First-principles data

W2MoSi6 (C222)
functional: HSEsol
theoretical direct gap E_g,dir: 0.988 eV

Mo₃WSe₂Te₆ (Imm2), Sb at the Se position (Sb_Se), 1 in 4
functional: rVV10
theoretical widest band gap in the vicinity of the Fermi level: 0.502 eV
theoretical occupied-unoccupied gap: 0.000 eV

TiSe (Pnma), (010) surface, 5.1 Å film
functional: GGA-PBEsol
specific surface energy: 1.23 J/m2

Hf₄S₃Se₅ (Cm), two-dimensional structure, 1 layer
functional: optB88-vdW
remark: doubtful
E_vac − E_CBM: 5.16 eV

Cd3SSe2 (Imm2)
functional: GGA-PBE
theoretical VBM–CBM gap: 0.60 eV

AlGa₂P₂As (P3m1), neutral P-on-As antisite defect (P_As), 24-atom cell, from the pure elements
functional: MACE-MPA-0 (machine-learned potential)
E_form: -0.27 eV

ZnO (F-43m), In substituting for Zn, 1 in 16
functional: GGA-PBE
remark: doubtful
substitution energy: 0.53 eV

Ga₃Li (Pm-3m), (1 1 1) slab, 4.6 Å film
functional: vdW-DF-cx
theoretical VBM–CBM gap: 0.00 eV

AlSc₄N₅ (R-3m), C at the N position (C_N) (site 3 of 3), 1 in 20
functional: GGA-PBEsol
theoretical occupied-unoccupied gap: 0.000 eV

cubic silver oxide, (1 1 1) slab, 11.1 Å film
functional: HSE06 hybrid DFT
IP: 5.74 eV

HfSeTe (P3m1), sheet, 3 layers
functional: PBE+D3(BJ)
remark: doubtful
WF: 4.84 eV

Rb2K3Cl5 (C2/m), (010) surface, 10.7 Å film
functional: GGA-PBEsol
IP: 5.52 eV

WMoO6 (P4mm), Ta substituting for Mo, 1 in 4
functional: GGA-PBE
substitution energy: -1.39 eV

BiCuCe (F-43m), (1 1 0) slab, 4.8 Å film
functional: GGA-PBE
film thickness measured between the outermost atomic centers: 2.953 Å

hafnium nitride (HfN) (P6₃mc), (11-20) slab, 3.5 Å film
functional: rev-vdW-DF2
near-Fermi-level density of states (DOS, window half-width ≈ 0.2 eV): 0.482 states/eV per atom

BiSbSe₃, two-dimensional structure
functional: GGA-PBEsol
theoretical widest band gap in the vicinity of the Fermi level: 0.573 eV
theoretical occupied-unoccupied gap: 0.573 eV

SrAlInS4 (Ama2)
functional: PBE+D3(BJ)
directional harmonic mean hole mass ⟨1/m_h*⟩⁻¹: 1.016 m₀

platinum dialuminide (PtAl₂) (I4/mcm), (1 0 0) slab, 12.2 Å film
functional: GGA-PBEsol
WF: 4.07 eV

melonite (nickel ditelluride), (10-10) slab, 10.0 Å film
functional: PET-OMat-S (machine-learned potential)
specific surface energy: 0.38 J/m2

zinc-blende hafnium carbide, (1 1 0) slab, 14.1 Å film
functional: GGA-PBEsol
specific surface energy: 2.14 J/m2
experiment: HfC (phase not stated): mean surface energy 1.825 J/m² (1773 K, multiphase equilibrium)

alpha-LiSiNO, (1 0 0) slab, 10.4 Å film
functional: WC
IP: 6.05 eV

WTa₂Si₆, (001) slab, about 13 Å thick ({0001} on the underlying hexagonal axes)
functional: GGA-PBE
WF: 4.07 eV

AlGaIn₄N₆ (Cm), (0 1 0) slab, 15.3 Å film
functional: r2SCAN meta-GGA
E_vac − E_CBM: 4.31 eV

Ga₃P₂As (P3m1), (11-20) slab, 3.9 Å film
functional: MS2
IP: 5.65 eV